* InGaZnO$_4$ (#10), defect pair of the oxygen self-interstitial and interstitial hydrogen, Ga and Zn ordered in rows, charge 0, spin 1/2, about C1 symmetry, nucleus: O with 1 Ga at 1.82 Å and 2 Zn at 2.05 to 2.20 Å, with the most spin: HSE06 (remark: this charge is never the stable one) smallest-magnitude principal value of the ¹⁷O hyperfine tensor 67.6 MHz, principal component of A(¹⁷O) with the second-largest magnitude 68.0 MHz, ¹⁷O A-tensor eigenvalue of largest magnitude -258 MHz, core-polarisation term of the isotropic ¹⁷O HFCC 94.0 MHz
* orthorhombic Hf$_{0.5}$Zr$_{0.5}$O$_2$ thin film between (111)-oriented TiN electrodes, N atom (bonded to 6 Ti at 2.13 to 2.16 Å; 3.0 Å from the defect's centre; 3.5 Å into the electrode from the electrode's outer plane that the polarization points towards) at an N vacancy (3.5 Å into the electrode from the electrode's outer plane that the polarization points towards) in a stack: LAK ΔSCF on r²SCAN geometries (remark: atoms' shifts narrowly missed their lab check; one small model of the interface; the stack's own moments are left out) change in the same atom's N 1s binding energy on introducing the defect 0.07 eV
* gaseous NClBr⁺, singlet, cation of: bromochloronitrogen: ωB97X-D3(BJ) mode 1 harmonic frequency (3 modes sorted low to high) 311 cm-1, mode 2 harmonic frequency (3 modes sorted low to high) 729 cm-1, mode 3 harmonic frequency (3 modes sorted low to high) 942 cm-1
* amorphous In-Ga-Zn oxide (In:Ga:Zn = 1:3:2), O atom (bonded to 3 Ga; 3.93 Å from the defect) at interstitial H (charge +1; as a hydroxyl; nearest metals Zn at 2.5 Å, In at 2.5 Å, Ga at 2.5 Å, Zn at 2.6 Å and In at 2.7 Å): r2SCAN (remark: not checked against measurements; a learned potential made the glass; without the cell's charged background, about 0.2 eV higher per unit of positive charge; with the core hole its sign may differ) initial-state ΔBE(O 1s) vs. the O mean in the defect-free film 0.20 eV, O 1s binding energy shift without final-state effects, relative to the same atom in the absence of the defect -0.49 eV